crystal  method  remark  valence offset (film less substrate) [eV]  conduction offset (film less substrate) [eV]
I-42d CdSiAs2(110) on I-42d ZnSnP2(110)  r2SCAN+rVV10 with dielectric-dependent hybrid r2SCAN band edges  not checked against measurements  0.16  -0.08
cubic CdSe(110)/tetragonal InGaSb$_2$(100) [zincblende (110)] heterointerface, coincidence cell 3  r2SCAN+rVV10 with dielectric-dependent hybrid r2SCAN band edges  this method missed its lab check  -1.71  -0.01